WTeMo2O12 (space group I4mm)
functional: DFT-PBE
remark: doubtful
hole mass (harmonic mean over directions): 1.603 m_e

Sn3SiS8 (space group C2)
functional: r²SCAN+rVV10
hole mass (harmonic mean over directions): 1.057 m_e

CsRbAgInCl6 (space group F-43m)
functional: PBE+D3
remark: doubtful
hole mass (harmonic mean over directions): 0.703 m_e

SnGeSi14 (space group Cm)
functional: GLLB-SC
hole mass (harmonic mean over directions): 0.237 m_e

In6Se5S (space group Cm), 2D form, 2 ML
functional: PBE+D3
hole mass (harmonic mean over directions): 2.212 m_e

tungsten molybdenum telluride WMoTe4 (space group Cm)
functional: PBE+D3(BJ)
hole mass (harmonic mean over directions): 1.436 m_e
shear modulus (Hill average): 36.08 GPa
Young's modulus (Hill average): 86.50 GPa
Poisson's ratio (Hill average): 0.199

MgAs2O6 (space group C2/m)
functional: SCAN
hole mass (harmonic mean over directions): 3.028 m_e

CsPbBrCl2 (space group P4/mmm)
functional: DFT-PBEsol
hole mass (harmonic mean over directions): 0.154 m_e
shear modulus (Hill average): 9.65 GPa
Young's modulus (Hill average): 25.55 GPa
highest zone-centre vibration of the computed cell: 124.1 cm⁻¹
Poisson's ratio (Hill average): 0.324
longitudinal speed of sound in a polycrystal: 2.904 km/s

Sb2Se3 (space group Pnma)
functional: RPBE+D3
hole mass (harmonic mean over directions): 0.416 m_e

Be2CdZnTe2Se2 (space group Cm)
functional: DFT-PBEsol
remark: doubtful
hole mass (harmonic mean over directions): 0.323 m_e

magnesium cadmium zinc sulfide MgCdZn2S4 (space group P3m1)
functional: DFT-PBEsol
hole mass (harmonic mean over directions): 0.508 m_e
shear modulus (Hill average): 23.50 GPa
Young's modulus (Hill average): 63.15 GPa
elastic constant C11: 98.98 GPa
elastic constant C12: 52.78 GPa

HfZrSn2S8 (space group Pm)
functional: optB88-vdW
hole mass (harmonic mean over directions): 0.710 m_e